The band of the Ga-O stretch of O bonded to Ga, In and Sn (mixed with the Sn-O stretch of O bonded to Ga, In and Sn; one mode per cell) at the reacting site before the step O-SnMe3* + H2O → O-SnMe2(OH)* + CH4 (earlier: SnMe4 binds at O-H and loses Me as CH4) on a-InGaZnO4 terminated by OH at an areal density of 6.9 nm⁻² (cell covering 1.2 square nanometres) was studied in GGA-PBEsol (remark: not checked against measurements; one small patch, and a learned potential made the glass), where its infrared intensity (per cell, field normal to the surface) equals 84 km/mol.
Within HISS, an O vacancy next to 2 substitutional N on 2 neighboring O sites, near the interface of amorphous HfO2 on amorphous In2O3 (2.4 Å deep in a-In2O3, measured from interface 1) (remark: one site in one model; the defect moves or rebonds away from this site; an unsure charge correction; the same calculation in HSE06 missed its lab check) is found to have a transition level above valence band of amorphous In2O3 (+6/+5) of 1.91 eV.